| compound | space group | case | method | remark | computed energy band gap [eV] |
|---|---|---|---|---|---|
| Ti5Mo(110) surface | P-1 | slab thickness = 10.5 Å | HSE06 | - | 0.0 |
| Y3Ge2(101) surface | P4/mbm | slab thickness = 7.3 Å | PBEsol | - | 0.0 |
| PdPtNi4B2 | Amm2 | - | HSE12+SOC | doubtful: it relaxed to a cell whose proportions differ from the given one's by over 8% | 0.0 |
| InGa4NAs4 | Cm | - | HISS+SOC | - | 0.5 |